Relaxed structures from a DFT study of an Al vacancy near the interface of pseudomorphic Al0.25Ga0.75N on GaN(0001)

They can include metastable forms and reference structures, such as a clean host or a free molecule. Learned potentials proposed many of the starting structures, and made any amorphous part.

A periodic cell (Al19Ga140N160, charge +2, net moment 1 μB), relaxed in HSE06:
319
Lattice="12.7344 0 0 0 11.0283 0 0 0 25.7721" pbc="T T T"
N 0.007 1.842 0.712
N 3.191 1.842 0.663
N 6.373 1.845 0.709
N 9.556 1.841 0.669
N 1.6 4.595 0.708
N 4.786 4.595 0.706
N 7.962 4.596 0.709
N 11.151 4.595 0.713
N 0.008 7.354 0.67
N 3.193 7.356 0.707
N 6.373 7.354 0.663
N 9.556 7.357 0.714
N 1.601 10.111 0.711
N 4.78 10.112 0.712
N 7.966 10.112 0.715
N 11.146 10.111 0.714
Ga 1.603 0.924 1.343
Ga 4.776 0.925 1.343
Ga 7.969 0.925 1.346
Ga 11.144 0.924 1.345
Ga 3.191 3.673 1.343
Ga 9.557 3.673 1.345
Ga 1.594 6.437 1.342
Ga 4.787 6.438 1.342
Ga 7.959 6.438 1.343
Ga 11.154 6.438 1.344
Ga 0.006 9.187 1.344
Ga 6.372 9.185 1.345
Ga 0.007 3.678 1.355
Ga 6.373 3.679 1.359
Ga 3.189 9.191 1.355
Ga 9.557 9.192 1.359
N 1.594 0.919 3.296
N 4.774 0.919 3.296
N 7.96 0.919 3.298
N 11.14 0.919 3.298
N 0 3.675 3.304
N 3.185 3.672 3.295
N 6.367 3.674 3.305
N 9.55 3.672 3.297
N 1.591 6.432 3.295
N 4.778 6.431 3.295
N 7.957 6.432 3.296
N 11.143 6.432 3.297
N 0 9.187 3.297
N 3.184 9.188 3.303
N 6.367 9.185 3.297
N 9.55 9.188 3.307
Ga -0.001 1.835 3.936
Ga 3.183 1.836 3.939
Ga 6.367 1.835 3.938
Ga 9.55 1.837 3.941
Ga 1.592 4.593 3.936
Ga 4.774 4.593 3.937
Ga 7.96 4.594 3.938
Ga 11.141 4.593 3.937
Ga -0.001 7.35 3.938
Ga 3.184 7.348 3.935
Ga 6.367 7.349 3.94
Ga 9.55 7.348 3.937
Ga 1.591 10.108 3.934
Ga 4.776 10.107 3.935
Ga 7.958 10.108 3.938
Ga 11.143 10.108 3.937
N 3.178 1.833 5.894
N 6.362 1.832 5.895
N 9.544 1.833 5.897
N 12.727 1.832 5.893
N 1.585 4.588 5.893
N 4.77 4.589 5.894
N 7.953 4.589 5.895
N 11.134 4.589 5.895
N 3.179 7.345 5.892
N 6.362 7.345 5.896
N 9.543 7.345 5.895
N 12.727 7.346 5.893
N 1.585 10.104 5.891
N 4.771 10.104 5.892
N 7.953 10.104 5.896
N 11.135 10.104 5.894
Ga 1.584 0.913 6.523
Ga 4.769 0.912 6.525
Ga 7.953 0.913 6.529
Ga 11.135 0.913 6.528
Ga 3.177 3.671 6.527
Ga 6.361 3.67 6.529
Ga 9.542 3.671 6.531
Ga 12.725 3.67 6.526
Ga 1.585 6.427 6.523
Ga 4.769 6.426 6.528
Ga 7.953 6.425 6.53
Ga 11.134 6.426 6.528
Ga 3.177 9.184 6.522
Ga 6.361 9.184 6.526
Ga 9.544 9.183 6.528
Ga 12.727 9.184 6.524
N 1.577 0.911 8.483
N 4.765 0.909 8.486
N 7.947 0.91 8.492
N 11.127 0.911 8.49
N 3.172 3.668 8.489
N 6.354 3.665 8.494
N 9.533 3.667 8.495
N 12.717 3.667 8.489
N 1.578 6.424 8.481
N 4.765 6.421 8.49
N 7.948 6.417 8.492
N 11.128 6.422 8.49
N 3.172 9.181 8.484
N 6.357 9.178 8.487
N 9.538 9.177 8.493
N 12.721 9.181 8.484
Ga 3.17 1.826 9.107
Ga 6.354 1.826 9.116
Ga 9.537 1.83 9.121
Ga 12.72 1.827 9.114
Ga 1.576 4.587 9.11
Ga 4.763 4.583 9.12
Ga 7.943 4.582 9.127
Ga 11.124 4.585 9.121
Ga 3.169 7.341 9.107
Ga 6.358 7.34 9.114
Ga 9.536 7.338 9.121
Ga 12.721 7.343 9.109
Ga 1.577 10.101 9.109
Ga 4.764 10.098 9.11
Ga 7.947 10.099 9.115
Ga 11.131 10.1 9.115
N 3.167 1.821 11.07
N 6.35 1.819 11.088
N 9.529 1.832 11.092
N 12.714 1.824 11.079
N 1.569 4.585 11.073
N 4.76 4.578 11.094
N 7.929 4.574 11.106
N 11.11 4.581 11.092
N 3.165 7.336 11.07
N 6.359 7.335 11.078
N 9.527 7.329 11.092
N 12.714 7.34 11.071
N 1.572 10.1 11.072
N 4.764 10.094 11.075
N 7.942 10.099 11.083
N 11.127 10.1 11.08
Ga 1.574 0.907 11.701
Ga 4.755 0.902 11.696
Ga 7.941 0.905 11.708
Ga 11.122 0.909 11.709
Ga 6.341 3.645 11.717
Ga 3.154 3.658 11.691
Ga 9.522 3.665 11.729
Ga 12.711 3.664 11.693
Ga 1.571 6.423 11.699
Ga 4.759 6.428 11.694
Ga 7.937 6.41 11.724
Ga 11.129 6.422 11.708
Ga 3.164 9.177 11.683
Ga 6.352 9.172 11.699
Ga 9.536 9.174 11.692
Ga 12.718 9.176 11.701
N 3.161 9.177 13.637
N 1.601 0.928 13.672
N 4.724 0.908 13.677
N 7.966 0.914 13.692
N 11.084 0.93 13.683
N 3.146 3.623 13.655
N 6.321 3.612 13.726
N 9.494 3.641 13.728
N 12.698 3.666 13.651
N 1.542 6.439 13.669
N 4.79 6.445 13.659
N 7.904 6.401 13.723
N 11.155 6.436 13.68
N 6.354 9.133 13.669
N 12.717 9.146 13.669
N 9.536 9.166 13.65
Ga 4.729 4.586 14.238
Al 3.164 1.827 14.251
Ga 6.337 1.766 14.33
Al 9.524 1.827 14.276
Ga 12.714 1.83 14.277
Ga 7.878 4.55 14.321
Ga 1.56 4.584 14.268
Ga 11.116 4.587 14.284
Ga 3.161 7.345 14.267
Al 6.346 7.336 14.265
Ga 9.539 7.332 14.279
Al 12.719 7.344 14.265
Ga 1.575 10.1 14.27
Ga 4.753 10.074 14.264
Ga 7.948 10.075 14.271
Ga 11.127 10.097 14.272
N 4.531 4.749 16.148
N 3.224 1.829 16.156
N 9.484 1.836 16.183
N 12.719 1.87 16.243
N 1.523 4.574 16.233
N 3.151 7.419 16.232
N 6.364 7.351 16.172
N 9.549 7.377 16.247
N 12.721 7.351 16.166
N 1.608 10.101 16.233
N 4.738 10.073 16.227
N 7.986 10.065 16.235
N 11.106 10.091 16.234
N 11.132 4.572 16.253
N 7.809 4.533 16.451
Ga 1.602 0.919 16.832
Ga 4.858 0.92 16.753
Ga 7.864 0.903 16.77
Ga 11.122 0.909 16.842
Ga 3.128 3.641 16.831
Al 12.716 3.671 16.836
Ga 1.574 6.438 16.832
Ga 4.752 6.518 16.842
Al 3.161 9.21 16.828
Ga 6.356 9.19 16.831
Al 9.561 9.198 16.834
Ga 12.731 9.184 16.838
Ga 9.594 3.619 16.912
Ga 11.153 6.437 16.854
Ga 7.95 6.551 16.904
N 6.676 4.057 17.076
N 6.601 3.997 18.34
N 4.771 0.963 18.737
N 0.026 3.681 18.728
N 3.187 9.205 18.722
N 9.574 9.219 18.726
N 1.641 0.949 18.788
N 11.118 0.949 18.796
N 7.99 0.967 18.75
N 3.207 3.639 18.778
N 9.615 3.644 18.835
N 1.576 6.457 18.793
N 4.83 6.482 18.79
N 7.969 6.531 18.828
N 11.195 6.463 18.808
N 0.012 9.163 18.797
N 6.376 9.172 18.792
Al 3.194 1.843 19.388
Al 9.574 1.842 19.416
Ga 0.015 1.853 19.406
Ga 1.594 4.605 19.408
Ga 11.213 4.611 19.434
Ga 4.721 4.653 19.357
Ga 8.121 4.7 19.425
Al 0.022 7.367 19.409
Ga 3.177 7.383 19.41
Al 6.382 7.384 19.428
Ga 9.609 7.41 19.434
Ga 1.602 10.119 19.409
Ga 4.764 10.091 19.395
Ga 7.99 10.091 19.4
Ga 11.161 10.123 19.414
Ga 6.377 1.621 19.468
N 3.204 1.842 21.271
N 9.563 1.843 21.292
N 6.384 1.893 21.336
N 4.85 4.575 21.287
N 7.948 4.59 21.334
N 0.02 7.361 21.294
N 6.384 7.369 21.299
N 4.758 10.109 21.345
N 8.005 10.108 21.349
N 0.016 1.884 21.357
N 1.585 4.583 21.355
N 11.199 4.588 21.375
N 3.203 7.397 21.356
N 9.573 7.405 21.374
N 1.639 10.099 21.358
N 11.127 10.101 21.363
Ga 1.612 0.93 21.972
Ga 4.76 0.928 21.987
Ga 8.003 0.927 21.994
Ga 11.157 0.93 21.981
Al 0.024 3.681 21.982
Ga 3.205 3.669 21.957
Al 6.393 3.696 21.959
Ga 9.58 3.671 21.981
Ga 1.6 6.446 21.978
Ga 4.802 6.449 21.965
Ga 7.97 6.462 21.984
Ga 11.175 6.451 21.99
Ga 0.016 9.189 21.98
Al 3.195 9.2 21.974
Ga 6.38 9.2 21.98
Al 9.57 9.206 21.984
N 6.381 3.683 23.839
N 1.641 0.946 23.919
N 4.756 0.947 23.92
N 8.002 0.947 23.926
N 11.12 0.946 23.926
N 3.205 3.643 23.904
N 9.562 3.643 23.922
N 0.016 3.681 23.865
N 1.571 6.458 23.923
N 4.823 6.451 23.909
N 7.937 6.457 23.923
N 11.19 6.46 23.932
N 0.012 9.157 23.927
N 3.198 9.197 23.858
N 6.378 9.159 23.922
N 9.559 9.2 23.866
Ga 0.014 1.849 24.54
Al 3.194 1.846 24.543
Ga 6.378 1.854 24.541
Ga 1.604 4.598 24.535
Ga 4.794 4.596 24.535
Ga 7.967 4.598 24.539
Ga 11.163 4.599 24.541
Ga 3.196 7.362 24.534
Al 6.377 7.356 24.542
Ga 9.564 7.365 24.543
Ga 1.609 10.113 24.537
Ga 4.781 10.111 24.542
Ga 7.973 10.111 24.546
Ga 11.15 10.113 24.542
Al 9.565 1.845 24.551
Al 0.014 7.359 24.55

A periodic cell (Al19Ga140N160, charge +1), relaxed in HSE06:
319
Lattice="12.7344 0 0 0 11.0283 0 0 0 25.7721" pbc="T T T"
N -0.001 1.841 0.718
N 3.182 1.839 0.674
N 6.366 1.841 0.716
N 9.55 1.839 0.674
N 1.589 4.595 0.718
N 4.777 4.594 0.716
N 7.955 4.594 0.716
N 11.143 4.595 0.718
N -0.001 7.353 0.673
N 3.182 7.355 0.718
N 6.366 7.353 0.674
N 9.55 7.355 0.718
N 1.593 10.109 0.717
N 4.772 10.109 0.719
N 7.96 10.109 0.719
N 11.14 10.109 0.717
Ga 1.595 0.922 1.343
Ga 4.769 0.923 1.343
Ga 7.962 0.923 1.343
Ga 11.137 0.922 1.343
Ga 3.183 3.671 1.343
Ga 9.549 3.671 1.343
Ga 1.585 6.437 1.343
Ga 4.779 6.436 1.343
Ga 7.953 6.436 1.343
Ga 11.147 6.437 1.343
Ga -0.001 9.185 1.342
Ga 6.366 9.185 1.344
Ga -0.001 3.677 1.356
Ga 6.366 3.677 1.356
Ga 3.182 9.191 1.356
Ga 9.55 9.191 1.356
N 1.592 0.921 3.297
N 4.772 0.921 3.297
N 7.959 0.921 3.297
N 11.139 0.921 3.297
N 3.182 3.675 3.297
N 6.366 3.677 3.305
N 9.549 3.675 3.297
N 12.733 3.677 3.305
N 1.589 6.435 3.297
N 4.776 6.435 3.297
N 7.956 6.435 3.297
N 11.143 6.435 3.297
N 3.182 9.191 3.305
N 6.366 9.189 3.298
N 9.549 9.191 3.305
N 12.733 9.189 3.296
Ga 3.182 1.839 3.936
Ga 6.366 1.838 3.933
Ga 9.549 1.839 3.936
Ga 12.733 1.838 3.932
Ga 1.591 4.596 3.933
Ga 4.773 4.596 3.933
Ga 7.958 4.596 3.933
Ga 11.14 4.596 3.933
Ga 3.182 7.352 3.933
Ga 6.366 7.352 3.936
Ga 9.549 7.352 3.933
Ga 12.733 7.353 3.936
Ga 1.589 10.11 3.932
Ga 4.775 10.111 3.933
Ga 7.957 10.111 3.933
Ga 11.142 10.11 3.933
N 3.182 1.839 5.891
N 6.366 1.839 5.89
N 9.549 1.839 5.891
N 12.733 1.838 5.888
N 1.591 4.596 5.889
N 4.774 4.596 5.89
N 7.957 4.596 5.89
N 11.141 4.596 5.889
N 3.182 7.353 5.889
N 6.366 7.353 5.891
N 9.549 7.353 5.889
N 12.733 7.353 5.89
N 1.59 10.11 5.888
N 4.774 10.111 5.888
N 7.958 10.111 5.888
N 11.142 10.11 5.888
Ga 1.589 0.919 6.52
Ga 4.774 0.92 6.521
Ga 7.957 0.92 6.521
Ga 11.142 0.919 6.52
Ga 3.182 3.678 6.521
Ga 6.366 3.677 6.522
Ga 9.549 3.678 6.521
Ga 12.733 3.676 6.52
Ga 1.59 6.434 6.52
Ga 4.773 6.434 6.521
Ga 7.958 6.434 6.521
Ga 11.141 6.434 6.52
Ga 3.181 9.191 6.52
Ga 6.366 9.192 6.519
Ga 9.55 9.191 6.52
Ga 12.733 9.191 6.521
N 1.588 0.919 8.476
N 4.774 0.92 8.479
N 7.957 0.92 8.479
N 11.142 0.919 8.477
N 3.182 3.678 8.479
N 6.365 3.677 8.484
N 9.549 3.678 8.479
N 12.732 3.676 8.479
N 1.589 6.434 8.477
N 4.773 6.434 8.48
N 7.958 6.434 8.48
N 11.142 6.434 8.477
N 3.181 9.191 8.479
N 6.365 9.192 8.476
N 9.55 9.191 8.479
N 12.732 9.191 8.478
Ga 3.179 1.838 9.102
Ga 6.365 1.837 9.109
Ga 9.551 1.838 9.102
Ga 12.733 1.837 9.109
Ga 1.589 4.598 9.107
Ga 4.772 4.597 9.109
Ga 7.959 4.597 9.109
Ga 11.141 4.598 9.107
Ga 3.179 7.353 9.107
Ga 6.366 7.355 9.102
Ga 9.552 7.353 9.107
Ga 12.733 7.354 9.108
Ga 1.588 10.111 9.109
Ga 4.774 10.109 9.107
Ga 7.957 10.109 9.107
Ga 11.143 10.111 9.109
N 3.178 1.837 11.059
N 6.365 1.836 11.076
N 9.553 1.837 11.059
N 12.733 1.836 11.069
N 1.59 4.599 11.067
N 4.771 4.598 11.076
N 7.96 4.598 11.076
N 11.141 4.599 11.067
N 3.178 7.352 11.067
N 6.366 7.358 11.059
N 9.552 7.352 11.068
N 12.733 7.353 11.066
N 1.586 10.111 11.07
N 4.775 10.109 11.067
N 7.956 10.109 11.068
N 11.145 10.112 11.07
Ga 1.589 0.919 11.701
Ga 4.764 0.917 11.69
Ga 7.967 0.917 11.69
Ga 11.141 0.919 11.701
Ga 3.174 3.671 11.689
Ga 6.365 3.677 11.68
Ga 9.557 3.671 11.69
Ga 12.732 3.676 11.688
Ga 1.587 6.435 11.701
Ga 4.774 6.445 11.69
Ga 7.956 6.445 11.69
Ga 11.144 6.435 11.702
Ga 3.179 9.191 11.688
Ga 6.365 9.192 11.7
Ga 9.552 9.192 11.689
Ga 12.732 9.188 11.703
N 12.732 3.675 13.641
N 3.179 9.192 13.642
N 9.551 9.192 13.642
N 1.618 0.936 13.668
N 4.734 0.935 13.655
N 7.996 0.935 13.656
N 11.112 0.936 13.668
N 3.174 3.636 13.654
N 9.555 3.637 13.655
N 6.364 3.678 13.665
N 1.56 6.449 13.668
N 11.17 6.45 13.668
N 4.805 6.463 13.655
N 7.926 6.462 13.655
N 6.365 9.162 13.669
N 12.732 9.154 13.668
Ga 6.365 1.831 14.223
Ga 4.765 4.602 14.222
Ga 7.964 4.601 14.224
Al 3.177 1.837 14.259
Al 9.553 1.837 14.26
Ga 12.732 1.84 14.277
Ga 1.585 4.594 14.274
Ga 11.145 4.594 14.275
Ga 3.178 7.358 14.275
Al 6.365 7.359 14.26
Ga 9.553 7.358 14.275
Al 12.733 7.352 14.267
Ga 1.588 10.108 14.278
Ga 4.767 10.108 14.274
Ga 7.963 10.108 14.275
Ga 11.142 10.108 14.278
N 4.541 4.731 16.15
N 6.364 1.568 16.153
N 3.173 1.834 16.166
N 9.558 1.835 16.166
N 12.733 1.875 16.241
N 1.544 4.58 16.237
N 11.187 4.58 16.238
N 8.189 4.732 16.153
N 3.166 7.4 16.238
N 6.366 7.363 16.166
N 9.566 7.402 16.238
N 12.733 7.353 16.166
N 1.614 10.095 16.24
N 4.731 10.074 16.239
N 8 10.076 16.239
N 11.117 10.095 16.24
Ga 1.582 0.916 16.849
Ga 11.149 0.916 16.849
Al 12.733 3.672 16.844
Ga 1.577 6.437 16.846
Ga 11.154 6.438 16.846
Al 3.163 9.192 16.844
Ga 6.365 9.197 16.848
Al 9.568 9.194 16.844
Ga 12.733 9.18 16.847
Ga 4.704 0.886 16.872
Ga 8.027 0.888 16.873
Ga 3.121 3.635 16.871
Ga 9.61 3.635 16.873
Ga 4.777 6.511 16.871
Ga 7.956 6.513 16.872
N -0.001 3.674 18.736
N 3.177 9.192 18.736
N 9.555 9.192 18.736
N 1.623 0.939 18.805
N 4.733 0.931 18.812
N 8 0.931 18.813
N 11.11 0.939 18.806
N 3.173 3.634 18.811
N 9.56 3.634 18.812
N 1.557 6.45 18.804
N 4.805 6.465 18.811
N 7.928 6.465 18.812
N 11.175 6.451 18.804
N 6.366 9.154 18.805
N 12.733 9.153 18.804
N 6.369 3.676 19.013
Ga -0.001 1.845 19.419
Al 3.175 1.835 19.429
Ga 6.366 1.781 19.431
Al 9.557 1.835 19.429
Ga 1.571 4.595 19.422
Ga 4.727 4.624 19.429
Ga 8.008 4.625 19.431
Ga 11.162 4.596 19.422
Al -0.001 7.355 19.413
Ga 3.168 7.369 19.422
Al 6.366 7.359 19.428
Ga 9.564 7.37 19.422
Ga 1.593 10.107 19.418
Ga 4.761 10.092 19.423
Ga 7.971 10.092 19.423
Ga 11.14 10.107 19.418
N 3.182 1.838 21.309
N 9.551 1.838 21.309
N -0.001 7.352 21.3
N 6.367 7.354 21.308
N -0.001 1.876 21.372
N 6.366 1.865 21.381
N 1.557 4.577 21.372
N 4.798 4.582 21.379
N 7.935 4.583 21.381
N 11.176 4.577 21.373
N 3.181 7.391 21.372
N 9.552 7.391 21.372
N 1.622 10.092 21.371
N 4.741 10.089 21.373
N 7.992 10.089 21.373
N 11.11 10.092 21.371
Ga 1.595 0.922 21.985
Ga 4.76 0.918 21.991
Ga 7.973 0.919 21.991
Ga 11.137 0.922 21.985
Al -0.001 3.675 21.985
Ga 3.175 3.665 21.99
Al 6.367 3.677 21.975
Ga 9.558 3.665 21.991
Ga 1.581 6.439 21.983
Ga 4.78 6.446 21.989
Ga 7.953 6.447 21.99
Ga 11.152 6.439 21.984
Ga -0.001 9.181 21.981
Al 3.179 9.191 21.984
Ga 6.366 9.184 21.987
Al 9.553 9.191 21.985
N 1.624 0.939 23.934
N 4.739 0.939 23.937
N 7.993 0.939 23.937
N 11.108 0.939 23.935
N 3.182 3.637 23.936
N 9.551 3.637 23.937
N -0.001 3.676 23.872
N 6.366 3.677 23.865
N 1.556 6.453 23.933
N 4.808 6.455 23.936
N 7.924 6.455 23.937
N 11.176 6.454 23.934
N -0.001 9.151 23.932
N 3.182 9.191 23.872
N 6.366 9.152 23.936
N 9.55 9.191 23.872
Ga -0.001 1.844 24.542
Ga 6.366 1.845 24.541
Ga 1.585 4.594 24.543
Ga 4.78 4.593 24.54
Ga 7.953 4.593 24.54
Ga 11.147 4.594 24.543
Al -0.001 7.353 24.549
Ga 3.181 7.359 24.543
Ga 9.552 7.359 24.543
Ga 1.594 10.107 24.541
Ga 4.769 10.106 24.544
Ga 7.963 10.106 24.544
Ga 11.138 10.107 24.541
Al 3.181 1.838 24.552
Al 9.551 1.838 24.552
Al 6.366 7.354 24.552

A periodic cell (Al19Ga140N160, charge +1, net moment 4 μB), relaxed in HSE06:
319
Lattice="12.7344 0 0 0 11.0283 0 0 0 25.7721" pbc="T T T"
N -0.001 1.841 0.718
N 3.183 1.839 0.674
N 6.366 1.842 0.717
N 9.55 1.839 0.674
N 1.589 4.595 0.718
N 4.777 4.595 0.716
N 7.956 4.595 0.716
N 11.144 4.595 0.718
N -0.001 7.353 0.673
N 3.182 7.355 0.718
N 6.366 7.353 0.675
N 9.55 7.355 0.718
N 1.593 10.109 0.717
N 4.772 10.109 0.719
N 7.96 10.109 0.719
N 11.14 10.109 0.717
Ga 1.595 0.923 1.343
Ga 4.77 0.923 1.343
Ga 7.962 0.923 1.343
Ga 11.137 0.923 1.343
Ga 3.183 3.672 1.343
Ga 9.549 3.672 1.343
Ga 1.585 6.437 1.343
Ga 4.779 6.437 1.343
Ga 7.953 6.437 1.343
Ga 11.147 6.437 1.343
Ga -0.001 9.185 1.342
Ga 6.366 9.185 1.344
Ga -0.001 3.677 1.356
Ga 6.366 3.677 1.356
Ga 3.182 9.191 1.356
Ga 9.55 9.191 1.356
N 1.593 0.921 3.297
N 4.773 0.921 3.297
N 7.959 0.921 3.297
N 11.139 0.921 3.297
N 3.183 3.675 3.297
N 6.366 3.677 3.305
N 9.549 3.675 3.297
N 12.733 3.677 3.305
N 1.589 6.435 3.297
N 4.776 6.435 3.297
N 7.956 6.435 3.297
N 11.143 6.435 3.297
N -0.001 9.189 3.296
N 3.182 9.191 3.305
N 6.366 9.189 3.298
N 9.55 9.191 3.305
Ga -0.001 1.838 3.932
Ga 3.183 1.839 3.936
Ga 6.366 1.838 3.933
Ga 9.55 1.839 3.936
Ga 1.592 4.596 3.933
Ga 4.774 4.596 3.933
Ga 7.959 4.596 3.933
Ga 11.14 4.596 3.933
Ga -0.001 7.353 3.936
Ga 3.183 7.352 3.933
Ga 6.366 7.353 3.936
Ga 9.55 7.352 3.933
Ga 1.589 10.111 3.932
Ga 4.775 10.111 3.933
Ga 7.957 10.111 3.933
Ga 11.143 10.111 3.932
N -0.001 1.839 5.887
N 3.183 1.839 5.891
N 6.366 1.839 5.89
N 9.55 1.839 5.891
N 1.591 4.596 5.888
N 4.774 4.596 5.89
N 7.958 4.596 5.89
N 11.141 4.596 5.888
N -0.001 7.353 5.889
N 3.183 7.353 5.889
N 6.366 7.353 5.891
N 9.55 7.353 5.889
N 1.59 10.11 5.888
N 4.774 10.111 5.888
N 7.958 10.111 5.888
N 11.142 10.11 5.888
Ga 1.589 0.919 6.519
Ga 4.775 0.92 6.521
Ga 7.957 0.92 6.521
Ga 11.143 0.919 6.519
Ga -0.001 3.676 6.519
Ga 3.182 3.678 6.521
Ga 6.366 3.677 6.522
Ga 9.55 3.678 6.521
Ga 1.59 6.434 6.52
Ga 4.773 6.434 6.521
Ga 7.959 6.434 6.521
Ga 11.142 6.434 6.52
Ga -0.001 9.191 6.521
Ga 3.182 9.191 6.52
Ga 6.366 9.192 6.519
Ga 9.55 9.191 6.52
N 1.589 0.919 8.476
N 4.775 0.92 8.479
N 7.957 0.92 8.479
N 11.143 0.919 8.476
N 3.182 3.678 8.479
N 6.366 3.677 8.484
N 9.55 3.678 8.479
N 12.733 3.676 8.479
N 1.59 6.434 8.477
N 4.773 6.434 8.479
N 7.959 6.434 8.479
N 11.142 6.434 8.477
N -0.001 9.191 8.478
N 3.181 9.191 8.479
N 6.366 9.192 8.475
N 9.55 9.191 8.479
Ga -0.001 1.837 9.108
Ga 3.18 1.838 9.101
Ga 6.366 1.837 9.108
Ga 9.552 1.838 9.101
Ga 1.59 4.598 9.106
Ga 4.772 4.597 9.109
Ga 7.96 4.597 9.109
Ga 11.142 4.598 9.106
Ga -0.001 7.353 9.107
Ga 3.18 7.353 9.106
Ga 6.366 7.355 9.101
Ga 9.552 7.353 9.106
Ga 1.589 10.111 9.109
Ga 4.775 10.109 9.106
Ga 7.957 10.109 9.106
Ga 11.143 10.111 9.109
N -0.001 1.836 11.069
N 3.178 1.837 11.058
N 6.366 1.836 11.076
N 9.554 1.837 11.058
N 1.59 4.599 11.066
N 4.772 4.598 11.076
N 7.96 4.598 11.076
N 11.142 4.599 11.066
N -0.001 7.353 11.065
N 3.179 7.352 11.067
N 6.366 7.358 11.058
N 9.553 7.352 11.067
N 1.587 10.111 11.069
N 4.776 10.108 11.067
N 7.957 10.108 11.067
N 11.145 10.111 11.069
Ga 1.59 0.919 11.701
Ga 4.764 0.916 11.689
Ga 7.968 0.916 11.689
Ga 11.142 0.919 11.701
Ga -0.001 3.676 11.688
Ga 3.174 3.671 11.689
Ga 6.366 3.677 11.68
Ga 9.558 3.671 11.689
Ga 1.587 6.435 11.701
Ga 4.775 6.445 11.689
Ga 7.957 6.445 11.689
Ga 11.145 6.435 11.701
Ga -0.001 9.188 11.702
Ga 3.179 9.191 11.688
Ga 6.366 9.191 11.7
Ga 9.553 9.191 11.688
N 12.733 3.675 13.64
N 3.179 9.192 13.641
N 9.553 9.192 13.641
N 1.619 0.936 13.667
N 4.734 0.934 13.653
N 7.998 0.934 13.653
N 11.113 0.936 13.667
N 3.175 3.636 13.653
N 9.557 3.636 13.653
N 6.366 3.677 13.667
N 1.561 6.449 13.668
N 11.171 6.449 13.668
N 4.806 6.463 13.654
N 7.926 6.463 13.654
N 6.366 9.162 13.669
N 12.733 9.154 13.668
Ga 6.366 1.828 14.221
Ga 4.765 4.602 14.221
Ga 7.967 4.602 14.221
Ga -0.001 1.84 14.277
Al 3.178 1.837 14.258
Al 9.554 1.837 14.258
Ga 1.585 4.594 14.274
Ga 11.147 4.594 14.274
Al -0.001 7.352 14.267
Ga 3.179 7.358 14.274
Al 6.366 7.359 14.259
Ga 9.554 7.358 14.274
Ga 1.589 10.108 14.278
Ga 4.768 10.107 14.274
Ga 7.965 10.107 14.274
Ga 11.143 10.108 14.278
N 6.366 1.558 16.148
N 4.534 4.737 16.148
N 8.199 4.736 16.148
N 3.174 1.835 16.166
N 9.558 1.835 16.166
N -0.001 1.875 16.24
N 1.543 4.58 16.237
N 11.19 4.58 16.237
N -0.001 7.353 16.166
N 3.165 7.402 16.237
N 6.366 7.362 16.166
N 9.568 7.402 16.238
N 1.614 10.095 16.24
N 4.731 10.073 16.239
N 8.001 10.073 16.239
N 11.118 10.095 16.24
Ga 1.582 0.916 16.849
Ga 11.15 0.916 16.849
Al -0.001 3.672 16.844
Ga 1.577 6.438 16.846
Ga 11.155 6.438 16.846
Ga -0.001 9.18 16.846
Al 3.163 9.193 16.844
Ga 6.366 9.197 16.848
Al 9.569 9.193 16.844
Ga 4.704 0.885 16.872
Ga 8.029 0.886 16.872
Ga 3.119 3.636 16.872
Ga 9.613 3.635 16.872
Ga 4.775 6.513 16.871
Ga 7.957 6.513 16.871
N -0.001 3.674 18.736
N 3.177 9.193 18.736
N 9.555 9.193 18.736
N 1.623 0.94 18.805
N 4.733 0.932 18.812
N 8 0.932 18.812
N 11.109 0.94 18.805
N 3.173 3.635 18.812
N 9.559 3.635 18.812
N 1.557 6.451 18.804
N 4.804 6.465 18.812
N 7.928 6.465 18.812
N 11.175 6.451 18.804
N -0.001 9.154 18.804
N 6.366 9.155 18.805
N 6.366 3.677 19.023
Ga -0.001 1.846 19.419
Al 3.175 1.835 19.429
Ga 6.366 1.782 19.433
Al 9.557 1.835 19.429
Ga 1.571 4.596 19.422
Ga 4.725 4.625 19.433
Ga 8.007 4.625 19.432
Ga 11.162 4.596 19.423
Al -0.001 7.355 19.413
Ga 3.168 7.37 19.422
Al 6.366 7.359 19.428
Ga 9.564 7.37 19.422
Ga 1.592 10.108 19.418
Ga 4.761 10.092 19.423
Ga 7.971 10.092 19.423
Ga 11.14 10.108 19.418
N 3.182 1.839 21.309
N 9.551 1.839 21.309
N -0.001 7.353 21.3
N 6.366 7.354 21.308
N -0.001 1.877 21.372
N 6.366 1.865 21.382
N 1.556 4.577 21.373
N 4.797 4.584 21.382
N 7.935 4.583 21.382
N 11.176 4.578 21.373
N 3.18 7.392 21.372
N 9.552 7.392 21.372
N 1.622 10.092 21.371
N 4.741 10.089 21.373
N 7.992 10.089 21.373
N 11.11 10.092 21.371
Ga 1.595 0.923 21.985
Ga 4.76 0.919 21.991
Ga 7.972 0.919 21.991
Ga 11.137 0.922 21.985
Al -0.001 3.676 21.985
Ga 3.174 3.666 21.991
Al 6.366 3.677 21.976
Ga 9.558 3.666 21.991
Ga 1.58 6.439 21.984
Ga 4.779 6.447 21.991
Ga 7.953 6.447 21.991
Ga 11.152 6.439 21.984
Ga -0.001 9.181 21.981
Al 3.179 9.192 21.985
Ga 6.366 9.184 21.987
Al 9.553 9.192 21.985
N 1.624 0.94 23.935
N 4.739 0.939 23.938
N 7.993 0.939 23.938
N 11.108 0.939 23.935
N 3.181 3.637 23.938
N 9.551 3.637 23.938
N 6.366 3.677 23.866
N 12.733 3.677 23.873
N 1.556 6.454 23.934
N 4.808 6.455 23.937
N 7.924 6.455 23.937
N 11.176 6.454 23.934
N -0.001 9.151 23.933
N 3.182 9.191 23.872
N 6.366 9.152 23.936
N 9.55 9.191 23.872
Ga -0.001 1.844 24.543
Ga 6.366 1.845 24.541
Ga 1.585 4.594 24.543
Ga 4.779 4.593 24.541
Ga 7.953 4.593 24.541
Ga 11.147 4.594 24.543
Al -0.001 7.354 24.549
Ga 3.181 7.359 24.543
Ga 9.552 7.359 24.543
Ga 1.594 10.107 24.541
Ga 4.769 10.106 24.544
Ga 7.963 10.106 24.544
Ga 11.138 10.107 24.541
Al 3.181 1.838 24.552
Al 9.551 1.838 24.552
Al 6.366 7.354 24.553
